r²SCAN gives Ni3Cu (P-6m2) a shear modulus μ of 85.3 GPa, a Young's modulus of 223 GPa, a ν of 0.31, a crystal density of 9.24 g/cc, a bulk modulus (K) of 195 GPa and a Ranganathan–Ostoja-Starzewski anisotropy index of 0.25.

HSE06 predicts that C8H8FNO2 (P21/c) has a theoretical minimum direct band gap of 5.11 eV and a theoretical band gap with SOC of 4.95 eV.

r2SCAN+U gives Cs2UBr6 (Fm-3m) a number of electrons in occupied 5p states per Cs atom of 6.0, a centre of gravity of the occupied Cs 5p states with respect to the top of the valence band of -7.40 eV, a number of electrons in occupied 6d states per U atom of 2.3, a number of electrons in occupied 5f states per U atom of 2.8, a centre of gravity of the occupied U 5f states with respect to the top of the valence band of -0.67 eV and a number of electrons in occupied 4p states per Br atom of 5.4.

r²SCAN predicts that RbPbVO5 (C2/c) has an electron effective mass of 0.96 m₀.

r²SCAN gives ZrTi2Pd4Sb4 (Pm) a Zr 4d PDOS at E_F (states/eV/Zr atom) of 0.36, a Ti 3d PDOS at E_F (states/eV/Ti atom) of 0.56, a Pd 4d PDOS at E_F (states/eV/Pd atom) of 0.11, a Sb 5s PDOS at E_F (states/eV/Sb atom) of 0.008 and a Sb 5p PDOS at E_F (states/eV/Sb atom) of 0.13.

r²SCAN gives Ba3Pd2Ga9 (Immm) an Im ε_inter at ħω = 3 eV of 11 and an Im ε_inter at ħω = 5 eV of 6.2.

r2SCAN+rVV10 gives C26H24N2O6 (P-1) a ⟨q_Bader⟩(C) of 0.17 e, a ⟨q_Bader⟩(H) of 0.13 e, a ⟨q_Bader⟩(O) of -1.02 e and a ⟨q_Bader⟩(N) of -0.71 e.

r²SCAN predicts that KPrP4O12 (P21) has a number of electrons in occupied 2p states per O atom of 5.0 and a centre of gravity of the occupied O 2p states with respect to the top of the valence band of -2.76 eV.